DFT results

Within r2SCAN+rVV10, interstitial C inside the layer in free-standing monolayer 1T-HfS2 (remark: a further charge may be stable) is found to have a thermodynamically stable charge state with the Fermi level at mid-gap of 0.00 e.